First-principles data

formula  symmetry  functional  calculated minimum direct energy gap less the fundamental gap with the dielectric-dependent range-separated hybrid DD-RSH-CAM [eV]
MgNaF<sub>3</sub>  Pnma  DD-RSH-CAM  0.00
C<sub>4</sub>H<sub>11</sub>NBr<sub>2</sub>  Pnma  DD-RSH-CAM with spin-orbit coupling  0.00
Mg<sub>2</sub>SrP<sub>2</sub>  P-3m1  DD-RSH-CAM with spin-orbit coupling  0.86
anatase TiO2  I41/amd  DD-RSH-CAM  0.40
Al<sub>2</sub>CuNaTe<sub>4</sub>  Pc  DD-RSH-CAM with spin-orbit coupling  0.00
ScAl3N4  Amm2  DD-RSH-CAM  0.21
Cd<sub>5</sub>P<sub>2</sub>I<sub>4</sub>  Cm  DD-RSH-CAM with spin-orbit coupling  0.00
VO<sub>2</sub>F  Cc  DD-RSH-CAM  0.01
KSbS<sub>2</sub>  C2/c  DD-RSH-CAM with spin-orbit coupling  0.11
Cs4Te3S3  P21  DD-RSH-CAM with spin-orbit coupling  0.04
Lu<sub>2</sub>O<sub>2</sub>Se  P6<sub>3</sub>/mmc  DD-RSH-CAM with spin-orbit coupling  0.00
Y<sub>4</sub>Ba<sub>3</sub>O<sub>9</sub>  R-3c  DD-RSH-CAM with spin-orbit coupling  0.12
In<sub>3</sub>AsSe<sub>3</sub>  Cm  DD-RSH-CAM with spin-orbit coupling  0.00
Zn<sub>2</sub>GeON<sub>2</sub>  I-4m2  DD-RSH-CAM with spin-orbit coupling  0.00
AlYF<sub>6</sub>  R-3  DD-RSH-CAM with spin-orbit coupling  0.00
BaTe3O8  P42/m  DD-RSH-CAM with spin-orbit coupling  0.03
AlBO<sub>3</sub>  C2/c  DD-RSH-CAM  0.23
KVCl6  C2/c  DD-RSH-CAM  0.00
WScN<sub>3</sub>  R3c  DD-RSH-CAM with spin-orbit coupling  0.03
Mg<sub>5</sub>SrP<sub>4</sub>  P-3m1  DD-RSH-CAM with spin-orbit coupling  0.72
Ga<sub>2</sub>PSe  P3m1  DD-RSH-CAM with spin-orbit coupling  0.00
SnV2O7  Pa-3  DD-RSH-CAM with spin-orbit coupling  0.00
NbZrO<sub>3</sub>N  P-1  DD-RSH-CAM with spin-orbit coupling  0.21
alpha-B<sub>6</sub>O  -  DD-RSH-CAM  0.00